Computed values

PBEsol gives Ta2O5 in Cmmm a first-shell Ta bond distance (max.) of 2.195 Å.